| Crystal | Symmetry | Functional | Remark | Result | expt. |
|---|---|---|---|---|---|
| KNO | C2/m | HSE06+D3 | - | theoretical least direct gap 3.99 eV; density 2.49 g/cm³; energy above competing phases 22 meV/atom | - |
| BaP2Rh2 | I4/mmm | PBEsol | - | phonon-limited resistivity at 300 K 32.0 μΩ cm | - |
| GdH4Ir2Sc | Amm2 | r²SCAN | - | formation energy -0.69 eV/atom | - |
| FNZn2 | Pna2_1 | HSE06 | - | theoretical band gap 2.42 eV | FNZn2 (phase not stated): band gap 2.8 eV |
| As4Cu2Ge3 | I-4m2 | r²SCAN | - | volume 21.4 Å³/atom | - |
| HgF | I4/mmm | an independent-particle absorption spectrum (r²SCAN, shifted to HSE06's gap) | by direct transitions alone, 1.18 eV above the indirect gap | photon energy at which absorption reaches 1 per μm 3.57 eV | - |
| BH3Li | C2/m | r²SCAN | - | strongest Raman line between 1500 and 3000 cm⁻¹ 2335 cm⁻¹; scattering efficiency of the strongest Raman line between 1500 and 3000 cm⁻¹ 456.4 10⁻⁹ per cm and steradian; scattering efficiency of all the Raman lines between 1500 and 3000 cm⁻¹, longitudinal ones aside 690.6 10⁻⁹ per cm and steradian; share of the strongest Raman line between 1500 and 3000 cm⁻¹ in the spectrum's area 49 % | - |
| AsP2RbZn4 | R-3m | r²SCAN | - | formation energy -0.39 eV/atom | - |